We ran r²SCAN+SOC on Mn2Ni3Zn (P4/mmm) and found that its magnetocrystalline anisotropy coefficient is -0.032 MJ/m³ and its anisotropy energy E_ani is -0.0029 meV per magnetic atom.

We ran r²SCAN+SOC on Nb₃Co₅ (Cmmm, no. 65) and found that its magnetocrystalline anisotropy coefficient is 0.098 MJ/m³ and its anisotropy energy E_ani is 0.013 meV per magnetic atom.

When quaternary Heusler VFeCoAl (F-43m, no. 216) is calculated with r²SCAN+SOC, the magnetocrystalline anisotropy coefficient is -0.54 MJ/m³ and the anisotropy energy E_ani is -0.080 meV per magnetic atom.

When FeRh8 (I4/mmm) is calculated with r²SCAN+SOC, the magnetocrystalline anisotropy coefficient is 1.91 MJ/m³ and the anisotropy energy E_ani is 1.5 meV per magnetic atom.

When SnV₄Te₈ (F-43m, no. 216) is calculated with r²SCAN+SOC, the magnetocrystalline anisotropy coefficient is 0.019 MJ/m³ and the anisotropy energy E_ani is 0.011 meV per magnetic atom.

When HfCo4Ge2 (P42/mnm) is calculated with r²SCAN+SOC, the magnetocrystalline anisotropy coefficient is 1.68 MJ/m³, the anisotropy energy E_ani is 0.24 meV per magnetic atom, the anisotropy field is 5.3 T, the magnetic hardness parameter κ is 1.83 and the theoretical (BH)_max is 126 kJ/m³.

We ran r²SCAN+SOC on CrSiTe₃ (chromium silicon telluride) (R-3, no. 148) and found that its magnetocrystalline anisotropy coefficient is 0.21 MJ/m³, its anisotropy energy E_ani is 0.19 meV per magnetic atom, its anisotropy field is 2.1 T, its magnetic hardness parameter κ is 2.07 and its theoretical (BH)_max is 12 kJ/m³.

We ran r²SCAN+SOC on Co₂MnTe₆ (C2/m, no. 12) and found that its magnetocrystalline anisotropy coefficient is 0.097 MJ/m³ and its anisotropy energy E_ani is 0.13 meV per magnetic atom.

When Ni₅Pt (Cmmm, no. 65) is calculated with r²SCAN+SOC, the magnetocrystalline anisotropy coefficient is 2.37 MJ/m³, the anisotropy energy E_ani is 0.20 meV per magnetic atom, the anisotropy field is 7.9 T, the magnetic hardness parameter κ is 2.30 and the theoretical (BH)_max is 112 kJ/m³.

We ran r²SCAN+SOC on Y₂CoIrGa (Imm2, no. 44) and found that its magnetocrystalline anisotropy coefficient is 0.68 MJ/m³ and its anisotropy energy E_ani is 0.41 meV per magnetic atom.

We ran r²SCAN+SOC on FeSn₂ (iron distannide) (C2/m, no. 12) and found that its magnetocrystalline anisotropy coefficient is 0.64 MJ/m³, its anisotropy energy E_ani is 0.26 meV per magnetic atom, its anisotropy field is 3.8 T, its magnetic hardness parameter κ is 2.11 and its theoretical (BH)_max is 36 kJ/m³.

We ran r²SCAN+SOC on Mn₂RhCu (Pmm2, no. 25) and found that its magnetocrystalline anisotropy coefficient is 0.30 MJ/m³ and its anisotropy energy E_ani is 0.051 meV per magnetic atom.

When Sc₂FeRh₅B₂ (P4/mbm, no. 127) is calculated with r²SCAN+SOC, the magnetocrystalline anisotropy coefficient is -0.63 MJ/m³ and the anisotropy energy E_ani is -0.52 meV per magnetic atom.

We ran r²SCAN+SOC on KMgCrBr₆ (P-31c, no. 163) and found that its magnetocrystalline anisotropy coefficient is 0.0029 MJ/m³ and its anisotropy energy E_ani is 0.0049 meV per magnetic atom.

We ran r²SCAN+SOC on Ba₄CdRu₃O₁₂ (C2/m, no. 12) and found that its magnetocrystalline anisotropy coefficient is 0.047 MJ/m³ and its anisotropy energy E_ani is 0.029 meV per magnetic atom.

When Zr₃Mn₂Pt (P4/mmm, no. 123) is calculated with r²SCAN+SOC, the magnetocrystalline anisotropy coefficient is 1.43 MJ/m³ and the anisotropy energy E_ani is 0.50 meV per magnetic atom.